SnGe3SeSTe2 [Pm] | GGA-PBEsol (remark: doubtful: it includes the strain energy of another functional's geometry) | energy relative to the composition-weighted average of SnGe3Se2Te2 and SnGe3S2Te2 in their Pm forms 1.616 meV/atom